First-principles data

r2SCAN+rVV10 predicts that a (10$\bar{1}$0) slab of CoHO$_{2}$ (space group R$\bar{3}$m) (4.9 Å thick) has a surface energy of 2.97 J/m².
vdW-DF-cx gives a (10$\bar{1}$0) slab of MgYZn (space group P$\bar{6}$2m) (6.4 Å thick) (remark: doubtful: it includes the strain energy of another functional's geometry) a surface energy of 1.59 J/m².
HSE06 hybrid DFT gives the (001) surface of LiUN2 (space group I41/amd) (11.0 Å film) (remark: doubtful: it includes the strain energy of another functional's geometry) a surface energy of 0.77 J/m².
PBEsol+SOC predicts that a (100) slab of Ni2HoGe2 (space group I4/mmm, No. 139) (4.0 Å film) (remark: not the ground state) has a surface energy of 1.48 J/m².
r2SCAN+D4 predicts that a (11$\bar{2}$0) slab of Cd$_{4}$S$_{4}$SeZn (space group R3m) (6.1 Å thick) has a surface energy of 0.57 J/m².
HISS gives a (100) slab of AsPdRh (space group P4/nmm) (5.8 Å thick) (remark: doubtful: it includes the strain energy of another functional's geometry) a surface energy of 1.49 J/m².
r2SCAN meta-GGA gives a (10$\bar{1}$0) slab of IrTa$_{3}$Zr$_{2}$ (space group P6$_{3}$/mmc) (4.8 Å thick) a surface energy of 2.51 J/m².
r2SCAN meta-GGA predicts that a (010) slab of CaPb$_{2}$Te$_{3}$ (space group Immm) (12.8 Å thick) has a surface energy of 0.23 J/m².
PBEsol+D3(BJ) gives the (010) surface of MgZn2SSe2 (space group Imm2) (10.0 Å film) (remark: doubtful: it includes the strain energy of another functional's geometry) a surface energy of 0.72 J/m².
r2SCAN+D3(BJ)-ATM gives the (010) surface of Ag2AsS3 (space group Imm2) (22.8 Å film) (remark: doubtful: it includes the strain energy of another functional's geometry) a surface energy of 0.38 J/m².
DFT (PBEsol) gives a (100) slab of Al$_{5}$AuLaPt (space group Imm2) (8.3 Å thick) a surface energy of 1.33 J/m².
DFT-LDA predicts that the (100) surface of Ta2InSe2S2 (space group Imm2) (8.5 Å film) (remark: doubtful: it includes the strain energy of another functional's geometry) has a surface energy of 1.20 J/m².
HSE06 hybrid DFT gives the (100) surface of KAg2VO4 (space group I-42m) (11.6 Å film) a surface energy of 0.32 J/m².
DFT (PBEsol) predicts that a (110) slab of MoNb$_{2}$Ni (space group P4/mmm) (4.5 Å thick) has a surface energy of 2.39 J/m².
r2SCAN+SOC predicts that a (10$\bar{1}$0) slab of In$_{3}$La$_{4}$ (space group R$\bar{3}$) (8.4 Å thick) (remark: doubtful: it includes the strain energy of another functional's geometry) has a surface energy of 0.81 J/m².
r2SCAN meta-GGA gives a (110) slab of MgPd$_{2}$Zr (space group P4/mmm) (9.1 Å thick) a surface energy of 1.28 J/m².
HSE06 hybrid DFT predicts that the (100) surface of HgZnS2 (space group Pmn21) (9.8 Å film) has a surface energy of 0.29 J/m².
r2SCAN+D3(BJ)-ATM+SOC gives a (001) slab of Ba$_{2}$P (space group Fd$\bar{3}$m) (13.1 Å thick) a surface energy of 0.37 J/m².
DFT (PBEsol) predicts that a (100) slab of GaRhV$_{2}$ (space group I4/mmm) (6.2 Å thick) has a surface energy of 2.43 J/m².
DFT (PBEsol) gives a (101) slab of Al$_{5}$Co$_{4}$Ta (space group P4/mmm) (8.3 Å thick) a surface energy of 2.95 J/m².
r2SCAN+SOC gives a (10$\bar{1}$0) slab of CdS$_{2}$SeZn$_{2}$ (space group P6$_{3}$mc) (6.8 Å thick) (remark: doubtful: it includes the strain energy of another functional's geometry) a surface energy of 0.38 J/m².
SevenNet-l3i5 (machine-learned potential) predicts that the (0001) surface of HoOF (space group R-3m) (12.5 Å film) has a surface energy of 1.06 J/m².
r2SCAN+rVV10 predicts that a (001) slab of NiScTi (space group Pnma) (14.7 Å thick) has a surface energy of 2.11 J/m².
DFT (PBEsol) predicts that the (001) surface of MgScPt (space group Pnma) (8.3 Å film) has a surface energy of 1.34 J/m².